Computed values

1. Langmuir–Hinshelwood step acac(a) + N$_2$H$_4$(a) → Hacac(a) + NH$_2$NH(a) over Rh(211), Hacac: acetylacetone (enol), acac: acetylacetonate: harmonic transition-state theory on r2SCAN+rVV10//rev-vdW-DF2 (remark: the same calculation in rev-vdW-DF2 missed its lab check on barriers; the slab's lower magnetic state isn't used) log10 of the backward rate constant in site⁻¹ s⁻¹ at 300 °C and unit coverages 7.9
2. intermediate of the gas-phase ligand exchange Mo(CH2CHCH2)Cp(CO)2 + Al(CH3)3 → Mo(CH2CHCH2)(CH3)(CO)2 + Al(CH3)2Cp, singlet, both breaking and forming bonds present: PW6B95-D3(BJ)//ωB97X-D3(BJ) (remark: not checked against measurements) enthalpy minus the summed enthalpies of the isolated reactants, all at 298 K 76.4 kJ mol⁻¹
3. H/Si(111) at a coverage of one H on every top-layer Si atom, etch step (*Si)3Si• + HBr(g) → (*Si)3SiBr + H(g) (the dangling bond taking Br from HBr), computational cell spanning 1.15 nm² in the surface plane: r2SCAN+rVV10 Si–Br distance of the newly created bond at the product geometry 2.26 Å
4. Mo(CH2CHCH2)(CO) adsorbed on Mo(321): optB88-vdW//rev-vdW-DF2 (remark: the same calculation in rev-vdW-DF2 missed its lab check) E$_{form}$ using solid Mo and CH$_4$, H$_2$O and H$_2$ gases as references 1.77 eV
5. the reaction (Cp)* → cyclo[CCHCHCHCH]* + H* on Ni/Si-terminated NiSi(010) (axes b < a < c): rev-vdW-DF2 (remark: a much lower path may exist) transition-state C–H bond length for the bond being broken 1.56 Å, TS imaginary mode frequency with a frozen slab (absolute value) 565 cm^-1, net adsorbate charge at the transition state from Bader analysis -1.14 e, zero-point vibrational energy correction to the forward reaction barrier -0.21 eV
6. amorphous SiO$_2$ with 4.1 OH per 100 Å² of surface, reaction O-H* + Mo(PhEt)2 → O-Mo(PhEt)(PhEt·H)* (Mo(PhEt)2 = bis(ethylbenzene)molybdenum) at a full inhibitor layer of (dimethylamino)trimethylsilane (bound by SiMe3(NMe2) + H* → SiC3H9* + C2H7N; 2.8 per nm²), 10 Pa gas pressure, 1.45 nm² cell: transition-state theory on HSE06-D3(BJ)//r2SCAN+rVV10 (remark: not checked against measurements; a spectator ligand has slipped on or left its metal; an unconfirmed saddle; one patch of a glass that a learned potential made; the slab has a lower form; with estimated vibrations) Arrhenius activation energy at 250 °C, relative to the adsorbed state 3.86 eV, log10 of the rate constant from the adsorbed state in s⁻¹ at 250 °C -24.4, decadic logarithm of the reverse reaction rate constant, k in s⁻¹, at 250 °C 10.1, log10 of the site-normalised forward rate (s⁻¹) at 250 °C, reverse step neglected -32.5
7. gas-phase reaction between SiH$_2$I$_2$ and SiH$_3$ yielding SiH$_2$I and SiH$_3$I by abstraction: ωB97X-D3(BJ) reaction entropy change ΔS at 298 K and a pressure of 1 bar 10.7 J/(mol K), zero-point vibrational energy contribution to the heat of reaction 3.0 kJ mol⁻¹
8. 4H-silicon carbide, C interstitial next to an Al atom occupying a Si lattice site, 4H polytype, charge 0, spin 1/2, on the quasi-cubic site of Si, about Cs symmetry, nucleus: C with 4 Si at 1.88 to 1.91 Å, 2.72 Å from the atom with the most spin, mean of 2 alike: hybrid DFT (HSE06) ¹³C Fermi contact term a 44.0 MHz, dipolar part of the ¹³C hyperfine interaction, (A∥ − A$_{iso}$)/2 4.02 MHz, Voronoi atomic spin population ρ 0.042 electrons, local s-channel spin population (PAW-sphere projection) 0.006 electrons, net p-electron spin within the atom's projector augmented-wave sphere 0.021 electrons
9. SiO$_2$/Si(001) interface, Si dangling bond (backed by three Si, a model of the Pb1 centre) near the interface, 0.7 Å deep in Si, measured from interface 2: DFT (r2SCAN) (remark: one site in one model; the same calculation in HSE06 failed its lab check) disproportionation energy U_eff for 2 D^q → D^(q+1) + D^(q−1), q = 0 1.07 eV
10. gas-phase reaction WCl5(NEt2) → WCl5 + NEt2: PBE0-D3(BJ) r(W-N), leaving ligand, reactant geometry 1.928 Å, summed Wiberg-Mayer bond order to the departing ligand 1.15, relaxed bond stiffness (inverse compliance) of the bond being cleaved 378 N/m, net Bader charge on the leaving group in the reactant -0.14 e, vertical bond dissociation energy, electronic energy only 346 kJ mol⁻¹
11. gas-phase ion-pair formation e⁻ + GeEt3Cl → GeEt3⁺ + Cl⁻ + e⁻: ωB97M-V//ωB97X-D3(BJ) (remark: not checked against measurements) thermochemical threshold at 0 K 6.98 eV
12. wurtzite Al0.67Sc0.33N with P on 8.33% of the anion sites, stress-free, one quasi-random Al32Sc16P4N44 cell, lowest unconstrained path found for polarization reversal in 48 formula units: DFT (PBEsol) (remark: not checked against measurements) transition-state energy for polarization switching, relative to the initial polar state 56.0 meV per formula unit
13. surface reaction CH$_3$CH$_2$I_ads → C$_2$H$_5$_ads + I_ads on single-crystal Ni(111): harmonic transition-state theory on RPBE//rev-vdW-DF2 (remark: only an estimate, as no saddle converged) log10 k$_f$(200 °C) in s⁻¹ 5.4, log10 k$_f$(300 °C) in s⁻¹ 6.7, log10 k$_f$(400 °C) in s⁻¹ 7.6, log10 of the backward rate constant in site⁻¹ s⁻¹ at 300 °C and unit coverages -0.3, log10 of the reaction probability per incident gas molecule at 300 °C -8.5
14. In-Ga-Zn oxide (amorphous, 1:1:2 metal atomic ratio), In atom (neighbours O at 2.17, 2.24, 2.27, 2.31 and 2.37 Å; H at 1.76 Å; nearest metal In at 3.33 Å; 1.76 Å from the defect) at an O vacancy holding two H (charge 0; as two H on metals; the missing O was bonded to 2 In and 2 Zn; nearest metals Zn at 1.8 Å, In at 2.2 Å, In at 2.4 Å, Zn at 3.0 Å and Ga at 3.4 Å): LAK on r2SCAN geometries (remark: such values missed their lab check, which had only other elements; a learned potential made the glass) C_Q(¹¹⁵In) -345 MHz, EFG tensor asymmetry 0.38
15. Cu2O(100) with 5.6 bridging OH per nm² (a model of copper's native oxide), reaction Ru(C6H6)(chd) → Ru(C6H6)* + chd (Ru(C6H6)(chd) = (benzene)(1,3-cyclohexadiene)ruthenium), 1.43 nm² cell, gas at 10 Pa: transition-state theory on optB88-vdW//r2SCAN+rVV10 (remark: r2SCAN+rVV10 missed its lab check on sticking probabilities; a lower path may exist; from a constrained structure, not a true saddle; with estimated vibrations) log10 of the rate constant from the adsorbed state in s⁻¹ at 250 °C -13.1
16. amorphous In-Ga-Zn oxide (In:Ga:Zn = 2:1:1), Ga atom (bonded to 5 O at 1.87 to 2.03 Å), defect-free, quenched sample 4: HSE06 on r2SCAN geometries (remark: such values missed their lab check; a learned potential made the glass) C_Q(⁷¹Ga) -6.3 MHz
17. gas-phase reaction CH3CH2OH + SiCl(OSiH3)3 → HCl + Si(OSiH3)3(OCH2CH3), second reactant: a molecular model of a chloride; surface modeled: silica: ωB97X-D3(BJ) reaction entropy change ΔS at 298 K and a pressure of 1 bar -43.4 J/(mol K), zero-point vibrational energy contribution to the heat of reaction -8.1 kJ mol⁻¹
18. the gas-phase reaction TaCl4(NiPr2) → TaHCl4 + iPrN=CMe2: PBE0-D3(BJ) magnitude of the imaginary frequency at the transition state 274 cm^-1, length of the C-H bond being cleaved at the first-order saddle point 1.960 Å, length of the Ta-N bond being cleaved at the first-order saddle point 2.178 Å, R$_{TS}$(Ta-H) for bond formation 1.799 Å
19. the gas-phase reaction Nb(CH3O)5 → NbO(CH3O)4 + CH3: a collision-limit estimate on CCSD(T)//PBE0-D3(BJ) with Lindemann falloff (remark: not checked against measurements) log₁₀ k$_{ub}$ (s⁻¹), upper bound at T = 300 °C and p(N$_2$) = 100 Pa -11.8
20. Ar + As system (two neutral atoms in free space), lowest-lying state found, unrestricted orbitals: scalar-relativistic PBE0 (remark: unlike r2SCAN's) twice the total spin projection (2S_z) at 0.3 Å 1
21. initially bare Ir(111), after adsorbing 5.2 H per nm², removal of one surface atom as IrH(g), 0.76 nm² cell: r2SCAN+rVV10 (remark: not checked against measurements; an upper bound) minimum removal energy over the sites sampled, any ligands coming from the surface 8.82 eV
22. otherwise H-covered Ge(001)-2×1, reaction B(CH3)3(g) → B(CH3)2* + CH3* (dissociative adsorption) at the two atoms of one dimer (bare Ge and bare Ge), 2.56 nm² cell: RPBE//r2SCAN+rVV10 (remark: not checked against measurements) adsorption energy prior to reaction, negative for binding 0.35 eV, reaction energy relative to the separated reactants -0.43 eV
23. B + Mg system (two neutral atoms in free space), lowest state found, referenced to the free atoms: scalar-relativistic PBE0 (remark: not checked against measurements) energy relative to the separated atoms at R = 0.7 Å 69.76 eV, energy relative to the separated atoms at R = 0.8 Å 45.73 eV, energy relative to the separated atoms at R = 0.9 Å 31.69 eV, energy relative to the separated atoms at R = 1 Å 22.80 eV, energy relative to the separated atoms at R = 1.1 Å 16.63 eV, energy relative to the separated atoms at R = 1.2 Å 12.01 eV
24. bare Cu(111) slab, Br atom (bonded to Ti, and to 2 Cu of the surface; one of 2 alike) of intact adsorbed TiBr4, at a coverage of 1.14/nm²: PBEsol ΔSCF on r2SCAN+rVV10 geometries (remark: not checked against measurements) ΔE$_B$(Br 3d5/2) relative to Ti-bonded Br in TiBr$_4$ gas with the surface's pre-adsorption work function added -2.05 eV
25. ring opening of adsorbed cyclo[CCHCHCHCH] to adsorbed CHCHCHCHC on the mixed Al/Rh-terminated RhAl(110) surface: harmonic transition-state theory on RPBE//rev-vdW-DF2 (remark: the saddle has no imaginary mode on a rigid slab) log10 k$_f$(200 °C) in s⁻¹ 0.9, log10 k$_f$(300 °C) in s⁻¹ 3.0, log10 k$_f$(400 °C) in s⁻¹ 4.5, common logarithm of the rate constant of the back reaction in s⁻¹ at 300 °C 6.6
26. Gd-doped m-Hf$_{0.5}$Zr$_{0.5}$O$_2$ (P21/c), 6.25 cat% Gd, with 1.56% compensating O vacancies, polar-phase (001) in-plane lattice, ε$_∥$ = +1%, this phase in its lowest-energy epitaxial orientation, single quasirandom Hf$_{15}$Zr$_{15}$Gd$_2$O$_{63}$ supercell: DFT (PBEsol) (remark: not checked against measurements) mean static dielectric constant at fixed strain 19.8, clamped static out-of-plane κ for the long axis along the film normal and the 2-fold axis in the film plane 16.7, average high-frequency dielectric constant ε$_∞$ 5.07, lowest principal static dielectric constant at constant strain 16.4, intermediate principal value of the clamped static dielectric tensor 21.2, highest principal component of the static clamped-strain permittivity 21.7
27. the reaction Al(CH3)ClI* → Al(CH3)I* + Cl* on Al/Sc-terminated Al3Sc(111): r2SCAN+rVV10//rev-vdW-DF2 (remark: this method puts whole depositions too far uphill) reaction energy at infinite separation of the adsorbed species 0.00 eV
28. zinc blende SiGe (F-43m), Re atom occupying a Si lattice site, ordered alloy, total magnetic moment 1 μB for q = 0 and 0 μB for q = -1: DFT (r2SCAN) (remark: this method missed its lab check) transition level ε(0/-) measured from the VBM 0.24 eV, transition level ε(0/-) measured down from the CBM 0.54 eV
29. Mn + W system (two neutral atoms in free space), lowest state found, referenced to the free atoms: scalar-relativistic Hartree-Fock (remark: not checked against measurements; lacks spin-orbit coupling, which matters here) energy relative to the separated atoms at R = 1 Å 131.4 eV, energy relative to the separated atoms at R = 1.1 Å 80.76 eV, energy relative to the separated atoms at R = 1.2 Å 51.33 eV, energy relative to the separated atoms at R = 1.3 Å 33.79 eV, energy relative to the separated atoms at R = 1.4 Å 23.01 eV, energy relative to the separated atoms at R = 1.5 Å 16.27 eV
30. surface reaction Ni(CH$_2$CHCH$_2$)(ads) → Ni(CH$_2$CHCH)(ads) + H(ads) on NiAl(110) (Al/Ni termination, Al precoverage 12.8 nm⁻²), 0.94 nm² of surface per periodic cell: RPBE//rev-vdW-DF2 (remark: this method puts whole depositions too far uphill) reaction energy at infinite separation of the adsorbed species 1.15 eV
31. Ti-doped monoclinic HfO$_2$ (P21/c) with 6.25% of cation sites substituted, polar-phase (111) in-plane lattice, ε$_∥$ = +2%, this phase in its lowest-energy epitaxial orientation, single quasirandom Hf$_{30}$Ti$_2$O$_{64}$ supercell: DFT (r2SCAN) (remark: not checked against measurements) energy referenced to the polar Pca21 film -16.9 meV per formula unit
32. [TeO$_2$F(OH)$_3$]²⁻ in aqueous solution, octahedral structure, 2S + 1 = 1: B3LYP-D4/C-PCM with no outer waters O-H bond distance (most positive H) 0.972 Å, zero-point vibrational energy 122.1 kJ mol⁻¹, co-ordination number of the tellurium centre 6